Simulation summary

| crystal | system | method | remark | equilibrium charge state with EF = E_VBM of Si0.75Ge0.25 [e] | lowest-energy charge state with the Fermi level at the Si0.75Ge0.25 CBM [e] |
|---|---|---|---|---|---|
| silicon vacancy (V_Si) near the interface of SiO2 with (110)-oriented Si0.75Ge0.25 coherently strained to silicon | z = 2.6 Å into Si0.75Ge0.25, with z = 0 at interface 2, site surrounded by 2 Ge and 2 Si nearest neighbours | DFT-HSE06 | one site in one model; shallow levels aren't counted; includes a wider rearrangement of the stack | 0.00 | -2 |
| Si vacancy near the pseudomorphic Si0.75Ge0.25/Si(001) interface | in the Si0.75Ge0.25, 3.4 Å away from interface 1 | HISS | one site in one model; shallow levels aren't counted; a nearby site is lower; a lower state of another sort isn't counted | 1 | -2 |
| Si dangling bond (backed by two Si and one Ge) with B in place of the Si near the interface of HfO2/SiO2 on Si0.75Ge0.25(001) strained to Si | 0.5 Å below interface 1 on the Si0.75Ge0.25 side, top SiO2/Si0.75Ge0.25(001) interface | DFT-r2SCAN | one site in one model; shallow levels aren't counted | 0.00 | -1 |